Calculated properties

BInN₂ (P6̄m2, no. 187) by LDA -> wavenumber of the lowest-lying optical phonon at the Brillouin zone centre (negative if imaginary) -305.7 cm^-1
cubic perovskite lead titanate by PBE+rVV10L -> wavenumber of the lowest-lying optical phonon at the Brillouin zone centre (negative if imaginary) -162.4 cm^-1
NiW₂ (I4/mmm, no. 139) by PET-OMat-S (machine-learned potential) -> wavenumber of the lowest-lying optical phonon at the Brillouin zone centre (negative if imaginary) 120.4 cm^-1
Sr2MnBiO6 (Fm-3m) by PET-OMat-S (machine-learned potential) -> wavenumber of the lowest-lying optical phonon at the Brillouin zone centre (negative if imaginary) -161.9 cm^-1